Calculated properties

1. dissociative electron capture by gaseous IrS3 to give IrS2 + S⁻: PBE0-D3(BJ)//ωB97X-D3(BJ) (remark: not checked against measurements) thermochemical threshold energy at 0 K 1.85 eV
2. gas-phase ion-pair formation e⁻ + TaCl5(SMe2) → TaCl5⁻ + Me2S⁺ + e⁻: B2GP-PLYP-D3(BJ)//ωB97X-D3(BJ) (remark: not checked against measurements) thermochemical threshold energy at 0 K 7.14 eV
3. reaction Al(acac)Cl* → AlCl* + acac* on Al-terminated θ-CuAl2(001), acac: acetylacetonate: harmonic transition-state theory on rev-vdW-DF2 (remark: this method missed its lab check on barriers; the surface itself rearranges; DFT didn't follow the whole path) log10 of the forward rate constant in s⁻¹ (200 °C) 5.0, log10 of the forward rate constant in s⁻¹ (300 °C) 6.4, log10 of the forward rate constant in s⁻¹ (400 °C) 7.3, log10 of the backward rate constant in s⁻¹ (300 °C, per site at unit coverages) 11.1
4. amorphous HfO2 with 6.7 OH per nm², after adsorbing 5.0 HCl per nm², 1.20 nm² cell: RPBE//r²SCAN+rVV10 (remark: a rebuilt layer, which a real surface needn't reach; one patch of a glass that a learned potential made) shift of the vacuum level from the unmodified surface (against the potential deep in the slab) 1.43 eV